DFT results

amorphous Ga-Zn-O with Ga:Zn = 2:1, O atom (bonded to 1 Ga and 3 Zn; 3.76 Å from the defect) at interstitial H (charge -1; as H on metal; nearest metals Ga at 1.5 Å, Ga at 3.3 Å, Zn at 3.3 Å, Ga at 3.3 Å and Ga at 3.4 Å) by LAK on r2SCAN geometries (remark: such values missed their lab check; a learned potential made the glass; usually not the lowest form at this charge; includes a lasting rearrangement of the glass) -> quadrupole coupling C_Q of ¹⁷O -2.04 MHz
amorphous 3:1:1 indium-gallium-zinc oxide, O atom (bonded to 3 In and 1 Zn at 2.16 to 2.22 Å), sample 5, generated by quenching, no defect introduced by r²SCAN (remark: such values missed their lab check; a learned potential made the glass) -> quadrupole coupling C_Q of ¹⁷O -2.98 MHz, field-gradient asymmetry η 0.33